First-principles data

Tm2GeAt2 (P-3m1) by r2SCAN+rVV10 shifted to the HSE06 gap => refractive index at 589 nm (across c) 3.02, refractive index at 589 nm (along c) 3.26
FeCuCa2O3S (P4/nmm) by r²SCAN => mean electron effective mass 13.00 electron masses
In2CeRbCl6 (R3) by r2SCAN+U => band centre from the valence band top (filled shells, In 5s) -2.46 eV, electrons per atom (filled shells, In 5p) 0.7, electrons per atom (filled shells, Cl 3p) 5.5, band centre from the valence band top (filled shells, Cl 3p) -2.97 eV
ZnAg2La (Cmcm) by r²SCAN => permittivity at 633 nm (ε1) -10, permittivity at 633 nm (ε2) 11
Ag2Cs3I2Br3 (I4/mmm) by r2SCAN+rVV10 shifted to the HSE06 gap => calculated onset above band gap 1.79 eV, onset of direct absorption at 10 per μm 4.19 eV, direct absorption at 589 nm 0.00 per μm, efficiency of an ideal solar cell 0.5 μm thick by direct absorption 0.1 %
BaSbSe2F (P-1) by r2SCAN+rVV10 => electron mass (along b) 0.21 m_e, electron mass (along a) 1.0 m_e, electron mass (normal to the ab plane) 37 m_e
RuV2B2 (P4/mbm) by r²SCAN => site moments (V) 0.25 μB, site moments (Ru) 0.13 μB
Bi3InTe4 (I4/mmm) by r2SCAN+rVV10 => calculated band gap with spin-orbit coupling 0.00 eV
Ag5Br4F (R3m) by r2SCAN+rVV10 => nearest neighbours (Ag–F) 2.22 Å, nearest neighbours (Ag–Br) 2.65 Å
Hf2I3Br3 (P-62m) by r2SCAN+SOC => r2SCAN gap with the coupling 0.17 eV
Pt2P (Cmc2_1) by r²SCAN => states at Fermi level with spin-orbit coupling 0.25 per eV per atom, cohesive energy with spin-orbit coupling 4.88 eV/atom
La8RuRhPt2 (P2/m) by r²SCAN => nearest neighbours (La–Ru) 2.82 Å, nearest neighbours (La–Rh) 2.88 Å, nearest neighbours (La–Pt) 2.89 Å